Relaxed structures from a DFT study of an O vacancy near the interface of orthorhombic Hf0.5Zr0.5O2(100) on amorphous Al2O3

They can include metastable forms and reference structures, such as a clean host or a free molecule. Learned potentials proposed many of the starting structures, and made any amorphous part.

A periodic cell (Al54Hf25O180Zr25, charge +1, net moment 1 μB), relaxed in r2SCAN:
284
Lattice="11.3069 0 0 0.0483 11.343 0 0 0 24.4208" pbc="T T T"
O 7.161 3.952 0.002
O 6.253 1.559 0.088
O 3.685 8.219 0.083
O 1.351 3.548 0.157
O 8.613 6.204 0.165
O 7.522 8.858 0.183
O 2.73 11.232 0.24
O 4.776 4.544 0.292
O 10.036 10.318 0.253
O 9.123 2.252 0.527
O 11.166 6.527 0.607
Zr 6.698 11.051 0.946
Zr 2.06 1.803 1.033
Zr 8.915 4.321 1.129
Zr 4.211 6.423 1.078
Zr 11.003 8.497 1.075
Hf 3.129 9.66 1.43
Hf 10.037 0.7 1.516
Hf 5.63 3.021 1.46
Hf 1.115 5.174 1.452
Hf 7.595 7.318 1.542
O 3.872 1.942 1.814
O 5.018 10.389 1.805
O 1.48 8.572 2.019
O 8.313 11.065 2.036
O 10.688 4.106 2.082
O 0.584 1.148 2.393
O 5.951 6.437 2.379
O 9.474 7.995 2.399
O 7.388 3.436 2.546
O 2.881 5.703 2.54
O 6.147 1.209 2.724
O 1.708 3.449 2.752
O 8.4 5.731 2.787
O 3.875 8.105 2.77
O 10.688 10.285 2.779
O 7.117 8.77 3.059
O 2.687 10.9 3.066
O 9.511 1.79 3.228
O 4.964 4.019 3.189
O 0.458 6.324 3.216
Zr 4.393 0.623 3.651
Zr 8.931 9.699 3.731
Zr 11.231 2.925 3.761
Zr 2.143 7.429 3.824
Zr 6.676 5.101 3.858
Hf 7.652 1.82 4.075
Hf 3.15 4.093 4.106
Hf 9.949 6.341 4.096
Hf 5.434 8.431 4.117
Hf 0.884 10.902 4.081
O 3.256 2.008 4.576
O 10.056 4.329 4.676
O 1.011 8.875 4.663
O 7.835 11.138 4.655
O 5.502 6.517 4.806
O 4.846 10.302 4.869
O 0.224 1.27 5.085
O 2.466 5.815 5.149
O 9.27 8.087 5.078
O 6.984 3.507 5.178
O 5.841 1.266 5.368
O 1.376 3.541 5.394
O 8.143 5.813 5.393
O 3.626 8.075 5.427
O 10.419 10.367 5.393
O 8.899 2.02 5.836
O 11.164 6.561 5.846
O 6.69 8.792 5.806
O 2.2 11.076 5.79
O 4.365 4.239 5.86
Zr 6.54 10.859 6.348
Zr 1.995 1.777 6.396
Zr 8.782 4.063 6.438
Zr 11.027 8.619 6.415
Zr 4.248 6.31 6.487
Hf 10.004 0.593 6.721
Hf 5.532 2.828 6.746
Hf 0.994 5.116 6.738
Hf 7.807 7.381 6.75
Hf 3.259 9.643 6.743
O 3.816 1.688 7.293
O 10.622 3.956 7.302
O 6.12 6.242 7.3
O 1.56 8.556 7.304
O 8.345 10.794 7.3
O 0.489 1.077 7.706
O 2.746 5.616 7.749
O 5.046 10.178 7.715
O 7.29 3.378 7.773
O 9.555 7.926 7.778
O 6.175 1.111 8.039
O 8.488 5.637 8.013
O 3.912 7.917 8.043
O 10.675 10.179 8.02
O 1.643 3.352 8.058
O 9.429 1.731 8.486
O 4.92 3.953 8.495
O 0.399 6.253 8.47
O 7.183 8.499 8.465
O 2.702 10.768 8.493
Zr 4.409 0.544 9.04
Zr 6.648 5.123 9.044
Zr 11.137 2.836 9.063
Zr 2.131 7.351 9.054
Zr 8.865 9.695 9.092
Hf 0.849 10.79 9.299
Hf 7.628 1.819 9.424
Hf 3.124 3.968 9.385
Hf 9.912 6.364 9.381
Hf 5.408 8.531 9.422
O 3.211 1.925 9.942
O 5.389 6.505 9.855
O 0.933 8.784 9.919
O 10.089 4.336 10.009
O 7.726 11.145 9.98
O 0.218 1.16 10.295
O 2.454 5.692 10.269
O 7.03 3.547 10.369
O 9.31 8.09 10.428
O 4.755 10.29 10.49
O 8.078 5.861 10.571
O 10.312 10.421 10.637
O 5.746 1.316 10.723
O 1.324 3.444 10.738
O 3.527 8.027 10.692
O 6.796 8.869 11.024
O 8.904 1.992 11.175
O 4.371 4.2 11.231
O 11.139 6.584 11.197
O 2.116 10.88 11.192
Zr 1.884 1.52 11.549
Zr 8.632 4.136 11.68
Zr 4.109 6.244 11.671
Zr 11.063 8.74 11.665
Zr 6.517 10.839 11.715
Hf 0.81 5.021 11.906
Hf 7.886 7.399 11.983
Hf 3.39 9.512 12.128
Hf 10.002 0.586 12.19
Hf 5.335 2.705 12.226
O 5.91 6.829 12.36
O 10.457 4.098 12.676
O 8.439 10.666 12.727
O 3.422 1.947 12.781
O 2.351 5.899 12.763
O 1.509 8.517 12.797
O 0.377 1.616 12.945
O 7.09 3.378 12.985
O 8.325 5.693 13.128
O 9.667 8.072 13.135
O 11.118 10.34 13.124
O 6.105 0.904 13.23
O 5.197 9.782 13.19
O 3.81 7.688 13.452
O 9.404 1.958 13.936
O 1.357 3.845 13.94
Al 5.615 7.806 13.909
O 7.378 8.246 13.859
O 2.857 10.443 13.906
Al 10.954 2.951 13.969
O 4.404 3.792 14.131
Al 2.1 7.154 14.063
Al 8.645 9.506 14.11
Al 2.889 2.877 14.207
Al 1.191 9.916 14.212
Al 7.896 2.721 14.39
O 0.299 6.364 14.481
Al 10.166 7.35 14.741
Al 7.66 5.736 14.759
O 5.912 6.086 14.8
Al 6.362 0.345 14.869
Al 4.181 9.964 15.036
Al 4.467 5.163 15.195
O 1.579 8.428 15.295
O 7.737 10.562 15.284
O 8.056 4.138 15.45
Al 0.939 4.948 15.41
O 2.749 5.809 15.375
O 10.006 9.049 15.401
O 6.937 1.839 15.527
O 5.233 8.539 15.508
O 2.358 2.074 15.578
O 10.777 3.855 15.607
O 0.742 10.984 15.649
O 8.904 6.6 15.744
O 4.971 0.005 15.83
Al 1.62 0.906 16.539
O 3.191 9.976 16.552
Al 10.955 9.986 16.585
Al 9.344 3.978 16.679
O 4.433 4.858 16.944
Al 6.067 8.157 17.022
Al 2.175 8.663 16.962
Al 8.13 10.321 16.99
Al 7.265 2.005 17.223
O 1.141 5.237 17.221
O 9.014 2.329 17.312
O 7.814 8.63 17.339
Al 2.908 5.672 17.425
O 6.601 6.458 17.413
O 9.744 10.92 17.434
Al 4.289 11.028 17.519
Al 8.513 6.872 17.622
O 3.09 7.395 17.734
O 7.172 0.306 17.773
O 0.41 1.417 17.754
O 0.655 9.166 17.793
O 2.745 0.665 17.917
Al 5.904 4.862 17.923
O 5.338 9.472 17.936
O 6.395 3.2 18.04
O 8.916 5.073 17.997
Al 10.05 1.204 18.236
O 10.276 7.13 18.279
Al 0.21 5.872 18.592
O 4.947 0.225 19.143
Al 1.569 1.117 19.197
O 3.081 5.383 19.254
Al 11.3 8.345 19.285
Al 6.831 0.134 19.509
O 1.195 7.039 19.469
Al 4.918 9.356 19.617
O 1.63 2.876 19.746
O 5.768 4.99 19.686
O 7.876 6.8 19.681
Al 3.034 7.287 19.699
O 3.105 9.254 19.722
O 10.156 2.148 19.794
O 10.81 4.776 19.77
O 8.711 0.258 19.901
Al 9.013 5.179 19.95
O 4.95 7.598 19.884
O 0.446 11.175 19.886
O 9.735 8.965 19.997
Al 3.004 3.938 20.218
O 4.38 2.857 20.311
O 8.071 3.755 20.348
Al 0.038 3.25 20.395
Al 6.203 3.407 20.43
Al 6.203 6.504 20.359
Al 4.338 1.122 20.539
O 6.738 1.637 20.46
O 6.375 10.064 20.475
Al 10.145 10.628 20.525
O 2.641 0.583 20.64
Al 8.556 2.028 20.65
Al 1.941 10.22 20.744
Al 8.806 7.743 20.9
O 0.688 8.949 20.986
O 9.386 6.194 21.535
O 3.089 7.184 21.761
O 2.44 4.423 21.875
O 4.77 0.38 22.136
O 0.136 2.879 22.108
O 6.355 6.31 22.094
O 7.893 8.595 22.098
Al 6.122 10.495 22.173
O 6.148 3.575 22.261
O 2.901 9.94 22.259
O 10.022 10.595 22.255
O 8.708 2.111 22.426
O 0.496 6.487 22.527
Al 0.311 8.234 22.532
Al 2.148 5.994 22.652
O 5.388 8.973 22.697
Al 3.706 8.505 22.761
Al 3.044 0.247 22.88
Al 1.686 3.181 22.887
Al 6.672 7.816 23.146
O 2.747 1.916 23.301
Al 7.191 2.515 23.306
Al 10.071 6.146 23.342
O 7.394 10.923 23.303
Al 10.168 2.578 23.426
Al 6.076 5.021 23.417
O 10.02 8.102 23.35
Al 8.821 9.632 23.357
Al 0.085 10.897 23.4
O 10.024 4.345 23.745
O 0.899 9.275 23.842
O 11.264 1.185 24.196
O 2.487 5.911 24.377
O 6.021 6.723 24.392

A periodic cell (Al54Hf25O180Zr25, charge +2), relaxed in HSE06:
284
Lattice="11.3069 0 0 0.0483 11.343 0 0 0 24.4208" pbc="T T T"
O 7.169 3.94 0.001
O 6.257 1.552 0.089
O 3.646 8.227 0.078
O 1.353 3.496 0.162
O 8.619 6.188 0.186
O 7.457 8.837 0.178
O 4.778 4.542 0.29
O 9.903 10.262 0.32
O 2.864 11.23 0.259
O 9.184 2.254 0.531
O 11.178 6.529 0.599
Zr 2.072 1.772 1.04
Zr 6.695 11.065 0.967
Zr 8.919 4.32 1.137
Zr 4.199 6.408 1.067
Zr 10.994 8.44 1.11
Hf 5.639 3.029 1.474
Hf 1.117 5.149 1.459
Hf 7.577 7.304 1.546
Hf 3.165 9.651 1.484
Hf 10.011 0.709 1.576
O 3.862 1.966 1.808
O 5.056 10.373 1.849
O 1.468 8.609 2.017
O 10.682 4.127 2.097
O 8.279 11.105 2.08
O 0.582 1.159 2.364
O 5.941 6.41 2.364
O 9.474 8.005 2.394
O 7.399 3.441 2.543
O 2.876 5.705 2.528
O 6.126 1.232 2.732
O 1.7 3.455 2.761
O 8.395 5.735 2.795
O 3.87 8.097 2.78
O 10.659 10.312 2.809
O 7.132 8.746 3.071
O 2.693 10.935 3.063
O 9.52 1.815 3.236
O 4.975 4.027 3.19
O 0.46 6.353 3.193
Zr 4.399 0.635 3.678
Zr 11.241 2.933 3.776
Zr 2.139 7.419 3.832
Zr 8.919 9.691 3.759
Zr 6.675 5.108 3.866
Hf 7.649 1.821 4.091
Hf 3.159 4.091 4.113
Hf 9.954 6.331 4.111
Hf 5.44 8.45 4.139
Hf 0.888 10.891 4.099
O 3.279 2.019 4.587
O 10.086 4.334 4.691
O 1.034 8.875 4.671
O 7.853 11.14 4.676
O 5.532 6.535 4.811
O 4.853 10.321 4.874
O 0.241 1.276 5.066
O 2.479 5.82 5.135
O 9.284 8.088 5.075
O 6.993 3.515 5.169
O 5.86 1.267 5.374
O 1.391 3.538 5.398
O 8.16 5.807 5.397
O 3.639 8.077 5.43
O 10.438 10.36 5.41
O 8.91 2.034 5.829
O 11.185 6.576 5.834
O 6.704 8.814 5.804
O 2.212 11.089 5.785
O 4.382 4.264 5.851
Zr 1.994 1.775 6.403
Zr 8.783 4.061 6.445
Zr 11.03 8.616 6.426
Zr 6.543 10.865 6.365
Zr 4.254 6.315 6.485
Hf 9.996 0.593 6.73
Hf 0.994 5.117 6.745
Hf 5.527 2.835 6.752
Hf 7.802 7.38 6.757
Hf 3.255 9.645 6.755
O 3.81 1.708 7.299
O 10.618 3.975 7.31
O 6.114 6.259 7.307
O 1.553 8.579 7.318
O 8.339 10.813 7.316
O 0.486 1.088 7.688
O 2.748 5.635 7.734
O 5.044 10.193 7.708
O 7.288 3.388 7.756
O 9.556 7.932 7.771
O 6.166 1.12 8.042
O 8.479 5.644 8.009
O 3.906 7.926 8.043
O 10.665 10.184 8.027
O 1.639 3.361 8.057
O 9.435 1.75 8.477
O 4.927 3.968 8.487
O 0.407 6.271 8.462
O 7.19 8.514 8.459
O 2.707 10.789 8.487
Zr 4.409 0.547 9.041
Zr 6.652 5.123 9.039
Zr 11.139 2.839 9.057
Zr 2.134 7.351 9.051
Zr 8.867 9.694 9.097
Hf 0.852 10.783 9.301
Hf 7.634 1.813 9.425
Hf 3.132 3.964 9.389
Hf 9.916 6.361 9.381
Hf 5.413 8.524 9.425
O 3.228 1.93 9.949
O 5.405 6.504 9.856
O 0.951 8.786 9.931
O 10.109 4.34 10.009
O 7.742 11.143 9.989
O 0.237 1.168 10.269
O 7.06 3.555 10.34
O 2.471 5.698 10.257
O 9.315 8.094 10.422
O 4.764 10.295 10.48
O 8.091 5.856 10.561
O 10.325 10.418 10.637
O 5.758 1.316 10.721
O 1.334 3.448 10.728
O 3.54 8.024 10.685
O 6.799 8.874 11.018
O 8.917 1.999 11.163
O 4.381 4.207 11.23
O 11.146 6.594 11.185
O 2.125 10.895 11.188
Zr 1.877 1.527 11.536
Zr 8.633 4.129 11.665
Zr 4.107 6.246 11.663
Zr 11.062 8.738 11.66
Zr 6.514 10.835 11.706
Hf 0.807 5.024 11.895
Hf 7.878 7.391 11.975
Hf 3.385 9.509 12.123
Hf 9.995 0.584 12.193
Hf 5.317 2.693 12.233
O 5.901 6.834 12.352
O 10.453 4.109 12.662
O 8.431 10.666 12.726
O 3.402 1.957 12.777
O 2.352 5.901 12.75
O 1.503 8.52 12.793
O 0.371 1.625 12.923
O 7.091 3.36 12.96
O 8.313 5.684 13.108
O 9.665 8.073 13.125
O 11.115 10.335 13.118
O 6.088 0.888 13.218
O 5.196 9.771 13.176
O 3.803 7.686 13.443
O 9.408 1.965 13.92
Al 10.952 2.962 13.95
O 1.349 3.852 13.932
Al 5.611 7.806 13.895
O 7.381 8.231 13.855
O 2.858 10.429 13.904
O 4.393 3.787 14.136
Al 2.095 7.153 14.051
Al 8.643 9.498 14.099
Al 2.875 2.882 14.204
Al 1.189 9.908 14.202
Al 7.896 2.722 14.371
O 0.298 6.369 14.472
Al 7.653 5.74 14.738
Al 10.165 7.351 14.729
O 5.905 6.082 14.792
Al 6.365 0.332 14.854
Al 4.183 9.949 15.025
Al 4.46 5.163 15.191
O 1.567 8.424 15.29
O 7.74 10.552 15.277
O 8.045 4.139 15.43
Al 0.933 4.955 15.402
O 2.74 5.805 15.376
O 10.002 9.046 15.399
O 6.947 1.827 15.505
O 5.239 8.532 15.497
O 2.34 2.077 15.571
O 10.773 3.865 15.591
O 0.748 10.972 15.648
O 8.909 6.588 15.73
O 5.026 11.331 15.82
Al 1.63 0.893 16.525
O 3.2 9.956 16.547
Al 9.337 3.995 16.65
Al 10.96 9.977 16.579
O 4.43 4.876 16.943
Al 2.166 8.657 16.949
Al 6.089 8.153 16.996
Al 8.146 10.318 16.976
Al 7.275 2.008 17.196
O 1.13 5.241 17.22
O 9.024 2.34 17.278
O 7.829 8.627 17.329
Al 2.897 5.672 17.419
O 6.615 6.459 17.406
O 9.758 10.918 17.442
Al 4.3 11.014 17.502
Al 8.521 6.865 17.6
O 3.061 7.393 17.747
O 7.207 0.312 17.763
O 0.427 1.398 17.755
O 0.656 9.169 17.805
O 2.752 0.65 17.9
Al 5.911 4.861 17.905
O 5.351 9.455 17.923
O 6.407 3.205 18.007
O 8.926 5.075 17.987
Al 10.059 1.223 18.192
O 10.27 7.129 18.288
Al 0.203 5.865 18.594
O 4.971 0.234 19.104
Al 1.584 1.121 19.183
O 3.066 5.378 19.258
Al 11.293 8.334 19.288
Al 6.833 0.134 19.487
O 1.18 7.032 19.488
Al 4.947 9.307 19.597
O 5.767 4.971 19.67
O 7.868 6.781 19.698
Al 3.025 7.271 19.692
O 10.136 2.132 19.77
O 1.621 2.87 19.753
O 10.802 4.765 19.772
O 3.147 9.235 19.75
O 8.69 0.235 19.948
Al 9.005 5.173 19.939
O 4.944 7.561 19.877
O 9.742 8.945 20.037
O 0.461 11.205 19.96
Al 2.994 3.935 20.221
O 4.373 2.857 20.318
O 6.729 1.637 20.444
Al 0.02 3.231 20.381
Al 6.202 3.403 20.427
O 8.069 3.748 20.351
Al 6.197 6.476 20.356
O 6.377 10.051 20.442
Al 4.353 1.118 20.494
Al 10.139 10.622 20.525
O 2.668 0.57 20.587
Al 8.544 2.016 20.645
Al 1.982 10.222 20.681
Al 8.785 7.726 20.916
O 0.707 8.98 20.983
O 9.377 6.186 21.547
O 3.047 7.227 21.776
O 2.419 4.425 21.882
O 4.835 0.375 22.103
O 0.121 2.852 22.1
O 6.317 6.3 22.096
O 7.832 8.584 22.095
Al 6.167 10.456 22.141
O 6.14 3.571 22.261
O 2.787 10.047 22.304
O 10.015 10.569 22.263
O 8.696 2.103 22.429
O 0.485 6.521 22.538
Al 0.274 8.26 22.51
Al 2.132 6.006 22.653
O 5.32 8.993 22.666
Al 3.623 8.568 22.763
Al 1.67 3.17 22.88
Al 3.263 0.254 22.969
Al 6.589 7.809 23.135
O 2.668 1.843 23.25
Al 7.176 2.515 23.296
Al 10.06 6.14 23.339
O 9.989 8.101 23.345
O 7.383 10.899 23.317
Al 10.16 2.58 23.415
Al 6.071 5.011 23.422
Al 8.74 9.57 23.382
Al 11.137 10.795 23.567
O 10.034 4.343 23.752
O 0.827 9.357 23.819
O 11.28 1.083 24.14
O 2.482 5.885 24.374
O 5.999 6.712 24.39

A periodic cell (Al54Hf25O180Zr25, charge +1, net moment 1 μB), relaxed in HSE06:
284
Lattice="11.3069 0 0 0.0483 11.343 0 0 0 24.4208" pbc="T T T"
O 7.157 3.932 0.011
O 6.237 1.561 0.096
O 3.668 8.208 0.092
O 1.362 3.47 0.154
O 8.62 6.151 0.18
O 7.441 8.77 0.151
O 4.749 4.501 0.266
O 9.933 10.219 0.325
O 2.592 11.204 0.403
O 9.146 2.232 0.521
O 11.178 6.506 0.59
Zr 6.55 11.079 0.961
Zr 2.022 1.762 1.101
Zr 8.905 4.292 1.136
Zr 4.187 6.381 1.056
Zr 11.019 8.42 1.112
Hf 1.104 5.119 1.442
Hf 5.612 3.035 1.482
Hf 7.566 7.26 1.522
Hf 3.236 9.652 1.506
Hf 9.951 0.665 1.566
O 3.854 1.909 1.825
O 1.505 8.6 2.006
O 8.225 11.018 2.015
O 10.675 4.086 2.087
O 5.065 10.309 2.215
O 5.954 6.265 2.28
O 0.521 1.135 2.407
O 9.472 7.975 2.382
O 2.849 5.659 2.518
O 7.378 3.429 2.553
O 6.109 1.229 2.728
O 1.678 3.414 2.764
O 8.398 5.709 2.797
O 3.88 8.011 2.774
O 10.629 10.286 2.814
O 7.123 8.637 3.095
O 2.682 10.898 3.135
O 9.473 1.778 3.233
O 4.949 3.99 3.212
O 0.442 6.342 3.177
Zr 4.385 0.625 3.706
Zr 8.875 9.671 3.728
Zr 11.204 2.908 3.774
Zr 2.124 7.412 3.807
Zr 6.651 5.122 3.866
Hf 7.615 1.828 4.09
Hf 3.131 4.082 4.111
Hf 9.934 6.338 4.095
Hf 5.39 8.558 4.131
Hf 0.856 10.884 4.097
O 3.242 2.015 4.607
O 10.06 4.326 4.68
O 0.994 8.856 4.652
O 7.797 11.12 4.651
O 5.516 6.595 4.753
O 4.769 10.351 5.03
O 0.207 1.275 5.089
O 2.465 5.819 5.125
O 9.262 8.086 5.072
O 6.978 3.522 5.176
O 5.847 1.277 5.377
O 1.366 3.54 5.398
O 8.146 5.811 5.392
O 3.603 8.094 5.411
O 10.411 10.359 5.414
O 8.887 2.026 5.832
O 4.381 4.283 5.842
O 11.168 6.571 5.83
O 6.677 8.839 5.812
O 2.149 11.084 5.822
Zr 1.983 1.775 6.402
Zr 8.775 4.066 6.433
Zr 4.25 6.338 6.445
Zr 11.03 8.619 6.413
Zr 6.54 10.883 6.389
Hf 10.002 0.599 6.725
Hf 5.52 2.853 6.749
Hf 0.99 5.125 6.735
Hf 7.793 7.396 6.734
Hf 3.275 9.672 6.747
O 3.805 1.71 7.301
O 10.61 3.981 7.308
O 6.106 6.257 7.277
O 1.554 8.586 7.306
O 8.339 10.821 7.318
O 0.479 1.102 7.707
O 2.751 5.652 7.716
O 7.283 3.398 7.756
O 9.55 7.941 7.761
O 5.062 10.196 7.764
O 6.163 1.135 8.042
O 8.473 5.655 8.001
O 3.913 7.94 8.022
O 10.666 10.192 8.025
O 1.636 3.375 8.056
O 9.431 1.76 8.478
O 4.923 3.973 8.487
O 0.406 6.281 8.457
O 7.191 8.511 8.457
O 2.712 10.798 8.495
Zr 4.41 0.561 9.049
Zr 6.649 5.138 9.026
Zr 2.139 7.365 9.027
Zr 11.135 2.848 9.053
Zr 8.867 9.698 9.089
Hf 0.851 10.791 9.297
Hf 7.633 1.827 9.423
Hf 3.127 3.979 9.381
Hf 9.912 6.37 9.368
Hf 5.41 8.549 9.416
O 5.403 6.518 9.842
O 0.953 8.793 9.925
O 3.225 1.945 9.951
O 10.103 4.349 10.006
O 7.738 11.152 9.985
O 2.476 5.713 10.244
O 0.23 1.174 10.279
O 7.06 3.57 10.335
O 9.317 8.1 10.415
O 4.763 10.313 10.5
O 8.089 5.867 10.555
O 10.325 10.421 10.631
O 5.759 1.33 10.723
O 1.33 3.46 10.725
O 3.544 8.041 10.674
O 6.8 8.884 11.014
O 8.912 2.006 11.164
O 4.381 4.216 11.233
O 11.142 6.599 11.182
O 2.127 10.904 11.192
Zr 1.878 1.535 11.532
Zr 4.109 6.259 11.65
Zr 8.631 4.139 11.66
Zr 11.067 8.742 11.652
Zr 6.52 10.844 11.706
Hf 0.803 5.031 11.896
Hf 7.879 7.399 11.969
Hf 3.394 9.518 12.125
Hf 10.004 0.591 12.186
Hf 5.316 2.703 12.239
O 5.903 6.838 12.347
O 10.449 4.111 12.661
O 2.354 5.913 12.737
O 8.437 10.674 12.723
O 3.4 1.962 12.779
O 1.507 8.524 12.789
O 0.379 1.631 12.923
O 7.094 3.362 12.963
O 8.312 5.688 13.106
O 9.668 8.074 13.115
O 11.122 10.34 13.108
O 6.085 0.892 13.218
O 5.205 9.774 13.185
O 3.81 7.691 13.439
O 7.385 8.237 13.844
O 9.419 1.961 13.914
Al 10.958 2.966 13.949
O 1.349 3.872 13.911
Al 5.619 7.804 13.897
O 2.865 10.428 13.909
Al 2.1 7.155 14.047
O 4.392 3.784 14.144
Al 8.649 9.499 14.094
Al 2.866 2.892 14.2
Al 1.194 9.907 14.198
Al 7.909 2.716 14.367
O 0.299 6.368 14.467
Al 7.664 5.726 14.745
Al 10.163 7.349 14.721
O 5.914 6.072 14.788
Al 6.366 0.325 14.852
Al 4.191 9.942 15.033
Al 4.459 5.166 15.193
O 1.575 8.421 15.286
O 7.738 10.54 15.272
O 8.076 4.127 15.431
Al 0.939 4.958 15.403
O 2.741 5.81 15.366
O 10.012 9.043 15.384
O 6.968 1.813 15.497
O 5.249 8.521 15.504
O 2.286 2.108 15.561
O 10.789 3.853 15.595
O 0.75 10.968 15.637
O 8.909 6.593 15.726
O 5.029 11.328 15.822
Al 1.599 0.909 16.518
O 3.217 9.938 16.553
Al 10.965 9.973 16.574
Al 9.358 3.958 16.669
O 4.424 4.88 16.944
Al 2.173 8.649 16.947
Al 6.087 8.143 17.015
Al 8.142 10.303 16.973
Al 7.288 1.99 17.191
O 1.137 5.252 17.22
O 9.033 2.312 17.31
O 7.828 8.614 17.33
Al 2.9 5.676 17.44
O 6.623 6.444 17.405
O 9.752 10.89 17.427
Al 4.298 11.014 17.513
Al 8.534 6.858 17.608
O 7.2 0.295 17.754
O 0.393 1.368 17.759
O 3.07 7.396 17.756
O 0.668 9.17 17.797
O 2.744 0.658 17.861
Al 5.911 4.851 17.9
O 5.354 9.449 17.945
O 6.414 3.205 17.957
O 8.969 5.069 17.985
Al 10.03 1.167 18.27
O 10.285 7.141 18.289
Al 0.211 5.876 18.601
O 4.974 0.252 19.103
Al 1.57 1.105 19.161
O 3.072 5.377 19.271
Al 11.318 8.352 19.294
Al 6.83 0.145 19.483
O 1.195 7.044 19.49
Al 4.98 9.294 19.633
O 1.639 2.871 19.727
O 5.774 4.947 19.663
O 7.892 6.776 19.682
Al 3.041 7.276 19.719
O 10.164 2.174 19.794
O 10.835 4.778 19.794
O 3.181 9.229 19.812
O 8.761 0.263 19.869
Al 9.034 5.172 19.945
O 4.969 7.537 19.861
O 0.442 11.194 19.951
O 9.765 8.938 20.055
Al 3.013 3.919 20.217
O 4.389 2.841 20.32
Al 6.221 6.452 20.343
O 6.791 1.652 20.41
Al 0.064 3.243 20.407
Al 6.213 3.389 20.446
O 8.077 3.769 20.357
O 2.642 0.565 20.521
Al 4.308 1.099 20.503
O 6.409 10.071 20.454
Al 10.152 10.616 20.546
Al 8.574 2.046 20.64
Al 2.018 10.243 20.742
Al 8.801 7.716 20.92
O 0.739 8.988 21.002
O 9.385 6.171 21.543
O 3.043 7.214 21.788
O 2.456 4.38 21.894
O 4.857 0.384 22.062
O 0.184 2.818 22.118
O 6.363 6.25 22.073
O 7.847 8.571 22.087
Al 6.148 10.442 22.179
O 6.156 3.535 22.269
O 10.027 10.567 22.28
O 8.719 2.099 22.423
O 2.83 10.092 22.374
O 0.486 6.485 22.522
Al 0.274 8.226 22.503
O 5.326 8.905 22.548
Al 2.134 5.971 22.646
Al 3.628 8.569 22.777
Al 1.754 3.086 22.896
Al 6.595 7.773 23.104
Al 3.462 0.172 23.239
O 2.76 1.773 23.332
Al 7.206 2.498 23.317
Al 10.064 6.115 23.337
O 9.987 8.069 23.335
O 7.391 10.882 23.338
Al 10.188 2.553 23.421
Al 6.062 4.984 23.414
Al 8.735 9.552 23.399
Al 11.176 10.77 23.579
O 10.04 4.315 23.753
O 0.83 9.301 23.809
O 11.247 1.073 24.157
O 5.964 6.679 24.345
O 2.469 5.866 24.369
